DFT results

Task: estimate the DFT-HSE06 result for Pb6MgSe7 (I4/mmm).
Answer: average volume per atom 28.5 A^3/atom

Q: What does DFT-r2SCAN give for In3Al2P4N (R3m)?
A: The average volume per atom is 21.4 A^3/atom.